According to r2SCAN meta-GGA, a single F atom inserted into amorphous W4N (lowest-energy site, averaged over cells) (remark: a most stable site has a host atom moved to another place, and a lower one may have been missed; a learned potential made the glass) has a minimum F–host separation of 2.10 Å and a N_c of F of 3.
According to r2SCAN meta-GGA, a single F atom inserted into amorphous Ta50N32O18 (lowest-energy site, averaged over cells) (remark: a most stable site has a host atom moved to another place, and a lower one may have been missed; a learned potential made the glass) has a minimum F–host separation of 2.09 Å and a N_c of F of 2.7.